First-principles data

| Formula | Space group | System | Method | Remark | Result |
|---|---|---|---|---|---|
| As1 La1 Pt1 | P6$_{3}$/mmc, #194 | substitutional Ge on the As site (Ge$_\text{As}$), 1 in 12 | hybrid DFT (HSE06) | - | substitutional energy 0.80 eV |
| Al1 B1 Cu2 Se4 | I-4, #82 | (100) surface plane, 5.4 Å film | hybrid DFT (HSE06) | doubtful: the cells may differ in a second way, such as a distortion that only some of them made, so their differences needn't come from the stated change | calculated E$_{g}$^dir 2.110 eV |